First-principles data

With r2SCAN+rVV10, we obtain for the reaction O-H* + WF6 → O-WF5* + HF (first ligand exchange) on dried amorphous SiO2, with strained, exposed Si and 1.4 free OH per nm² (1.45 nm² supercell) (remark: not checked against measurements; may bind too strongly, as part of the slab is held; one patch of a glass that a learned potential made) an adsorption energy E_ads of the reactant (negative = exothermic) of -0.52 eV. With RPBE//r2SCAN+rVV10, we obtain for the etch step (*N)SiF3 + CHF3(g) → *N(CHF2) + SiF4(g) (CHF3 breaking the last Si-N back bond; once the site has reacted with 2 HF) on amorphous Si3N4 surface bearing 4.3 fluorine atoms and 4.3 NH groups per square nanometer (Si center with bond distances of 1.57, 1.58 and 1.58 Å to F and 1.67 Å to N before reaction, 1.67 Å bond cleaved, 1.16 nm² simulation cell) (remark: not checked against measurements; one patch of a glass that a learned potential made; one site of one small amorphous model; the surface is metastable, as it has a lower form) an adsorption energy E_ads before reaction (negative = exothermic) of 0.11 eV. Calculations on the ligand transfer F* + SiBr4 → Br* + SiFBr3, which hands Br to a top Al atom (originally bonded to 2 O and 2 F) on fluorinated α-phase Al2O3(0001) with 10.2 F per square nanometre (1.37 nm² surface cell) with ωB97M-V//r2SCAN+rVV10 (remark: not checked against measurements; the starting site has a lower form) yield an E_ads before reaction (negative = bound) of -0.43 eV, an overall reaction energy, separated reactants to separated products of -0.38 eV, a final-state energy before desorption, relative to the separated reactants of -0.94 eV and an energy change on desorption of the gaseous product of 0.57 eV. With r2SCAN+rVV10, we obtain for the reaction Si2Cl6(g) → Si2Cl5* + Cl* (dissociative adsorption) at two bonded surface atoms (bare Ge and bare Ge) on otherwise H-terminated Ge(110) (1.36 nm² surface cell) (remark: not checked against measurements) an E_ads before reaction (negative = bound) of -0.45 eV and an overall reaction energy, from the separated reactants to the product of -1.45 eV. Calculations on the reaction Si2H6(g) → SiH3* + SiH3* (dissociative adsorption) at the two atoms of one dimer (bare As and bare As) on clean InAs(001)-β2(2×4) (the dimer is a top one, 2.96 nm² cell) with r2SCAN+rVV10 (remark: not checked against measurements) yield an E_ads before reaction (negative = bound) of -0.38 eV and an overall reaction energy, from the separated reactants to the product of 0.23 eV.